Computed values

r2SCAN+rVV10 gives amorphous In66Si22Ge12 oxide (remark: a learned potential made the glass; this method failed its lab check; its conductivities tend to be low) a harmonic (Allen-Feldman) thermal conductivity at 600 K of 0.719 W m-1 K-1.
r2SCAN+rVV10 predicts that non-crystalline Al<sub>26.5</sub>Hf<sub>6.3</sub>Zr<sub>6.3</sub>Y<sub>2.9</sub>O<sub>34.7</sub>N<sub>23.2</sub> (remark: a learned potential made the glass; this method failed its lab check; its conductivities tend to be low) has a harmonic (Allen-Feldman) thermal conductivity at 600 K of 1.18 W m-1 K-1.
r2SCAN+rVV10 gives non-crystalline Si:H (65 at.% Si and 35 at.% H, density 1.953 g/cm³) (remark: a learned potential made the glass; the alloy has partly unmixed; this method failed its lab check; its conductivities tend to be low) a harmonic (Allen-Feldman) thermal conductivity at 600 K of 0.545 W m-1 K-1.
r2SCAN+rVV10 predicts that non-crystalline AsSeS (atomic ratio As:Se:S = 26:41:33) (remark: a learned potential made the glass; this method failed its lab check; its conductivities tend to be low) has a harmonic (Allen-Feldman) thermal conductivity at 100 K of 0.136 W m-1 K-1, a harmonic (Allen-Feldman) thermal conductivity at 150 K of 0.143 W m-1 K-1, a harmonic (Allen-Feldman) thermal conductivity at 200 K of 0.146 W m-1 K-1, a harmonic (Allen-Feldman) thermal conductivity at 250 K of 0.148 W m-1 K-1, a harmonic (Allen-Feldman) thermal conductivity at 400 K of 0.150 W m-1 K-1 and a harmonic (Allen-Feldman) thermal conductivity at 500 K of 0.150 W m-1 K-1.
r2SCAN+rVV10 gives non-crystalline Zn<sub>20.5</sub>Sn<sub>19.7</sub>O<sub>59.8</sub> (remark: a learned potential made the glass; this method failed its lab check; its conductivities tend to be low) a harmonic (Allen-Feldman) thermal conductivity at 600 K of 0.932 W m-1 K-1.
r2SCAN+rVV10 gives non-crystalline Hf<sub>27.7</sub>Si<sub>5.7</sub>O<sub>66.7</sub> (remark: a learned potential made the glass; this method failed its lab check; its conductivities tend to be low) a harmonic (Allen-Feldman) thermal conductivity at 600 K of 0.919 W m-1 K-1.
r2SCAN+rVV10 predicts that non-crystalline Hf<sub>12</sub>Al<sub>9.1</sub>La<sub>8.3</sub>Ti<sub>6.9</sub>O<sub>63.8</sub> (remark: a learned potential made the glass; this method failed its lab check; its conductivities tend to be low) has a harmonic (Allen-Feldman) thermal conductivity at 600 K of 0.952 W m-1 K-1.
r2SCAN+rVV10 gives non-crystalline GeTeSe (atomic ratio Ge:Te:Se = 27:17:56) (remark: a learned potential made the glass; this method failed its lab check; its conductivities tend to be low) a harmonic (Allen-Feldman) thermal conductivity at 100 K of 0.122 W m-1 K-1, a harmonic (Allen-Feldman) thermal conductivity at 150 K of 0.130 W m-1 K-1, a harmonic (Allen-Feldman) thermal conductivity at 200 K of 0.133 W m-1 K-1, a harmonic (Allen-Feldman) thermal conductivity at 250 K of 0.135 W m-1 K-1, a harmonic (Allen-Feldman) thermal conductivity at 400 K of 0.137 W m-1 K-1 and a harmonic (Allen-Feldman) thermal conductivity at 500 K of 0.137 W m-1 K-1.
r2SCAN+rVV10 predicts that an amorphous solid of 80.0% TeO2, 5.0% Li2O, 15.0% Nb2O5 by moles (remark: a learned potential made the glass; this method failed its lab check; its conductivities tend to be low) has a harmonic (Allen-Feldman) thermal conductivity at 100 K of 0.305 W m-1 K-1, a harmonic (Allen-Feldman) thermal conductivity at 150 K of 0.399 W m-1 K-1, a harmonic (Allen-Feldman) thermal conductivity at 200 K of 0.466 W m-1 K-1, a harmonic (Allen-Feldman) thermal conductivity at 250 K of 0.515 W m-1 K-1, a harmonic (Allen-Feldman) thermal conductivity at 400 K of 0.597 W m-1 K-1 and a harmonic (Allen-Feldman) thermal conductivity at 500 K of 0.623 W m-1 K-1.
r2SCAN+rVV10 predicts that non-crystalline La<sub>32.1</sub>Lu<sub>9.6</sub>O<sub>50.2</sub>N<sub>8.2</sub> (remark: a learned potential made the glass; this method failed its lab check; its conductivities tend to be low) has a harmonic (Allen-Feldman) thermal conductivity at 600 K of 0.768 W m-1 K-1.
r2SCAN+rVV10 gives amorphous Si24Se76 (remark: a learned potential made the glass; this method failed its lab check; its conductivities tend to be low) a harmonic (Allen-Feldman) thermal conductivity at 100 K of 0.116 W m-1 K-1, a harmonic (Allen-Feldman) thermal conductivity at 150 K of 0.126 W m-1 K-1, a harmonic (Allen-Feldman) thermal conductivity at 200 K of 0.132 W m-1 K-1, a harmonic (Allen-Feldman) thermal conductivity at 250 K of 0.136 W m-1 K-1, a harmonic (Allen-Feldman) thermal conductivity at 400 K of 0.141 W m-1 K-1 and a harmonic (Allen-Feldman) thermal conductivity at 500 K of 0.143 W m-1 K-1.
r2SCAN+rVV10 gives non-crystalline Hf<sub>18.5</sub>Al<sub>7.3</sub>Y<sub>5.4</sub>La<sub>5.1</sub>O<sub>63.7</sub> (remark: a learned potential made the glass; this method failed its lab check; its conductivities tend to be low) a harmonic (Allen-Feldman) thermal conductivity at 600 K of 0.931 W m-1 K-1.
r2SCAN+rVV10 gives an amorphous solid of 80.0% TeO2, 15.0% Li2O, 5.0% TiO2 by moles (remark: a learned potential made the glass; this method failed its lab check; its conductivities tend to be low) a harmonic (Allen-Feldman) thermal conductivity at 600 K of 0.607 W m-1 K-1.
r2SCAN+rVV10 predicts that non-crystalline Ti<sub>22.7</sub>Nb<sub>6.3</sub>Bi<sub>4</sub>O<sub>67.1</sub> (remark: a learned potential made the glass; this method failed its lab check; its conductivities tend to be low) has a harmonic (Allen-Feldman) thermal conductivity at 600 K of 1.19 W m-1 K-1.
r2SCAN+rVV10 predicts that amorphous Si67Zr17Al9Mg7 oxynitride with 28% N (remark: a learned potential made the glass; this method failed its lab check; its conductivities tend to be low) has a harmonic (Allen-Feldman) thermal conductivity at 600 K of 1.15 W m-1 K-1.
r2SCAN+rVV10 predicts that non-crystalline GeAsSeS (atomic ratio Ge:As:Se:S = 21:22:51:6) (remark: a learned potential made the glass; this method failed its lab check; its conductivities tend to be low) has a harmonic (Allen-Feldman) thermal conductivity at 100 K of 0.140 W m-1 K-1, a harmonic (Allen-Feldman) thermal conductivity at 150 K of 0.149 W m-1 K-1, a harmonic (Allen-Feldman) thermal conductivity at 200 K of 0.154 W m-1 K-1, a harmonic (Allen-Feldman) thermal conductivity at 250 K of 0.156 W m-1 K-1, a harmonic (Allen-Feldman) thermal conductivity at 400 K of 0.158 W m-1 K-1 and a harmonic (Allen-Feldman) thermal conductivity at 500 K of 0.159 W m-1 K-1.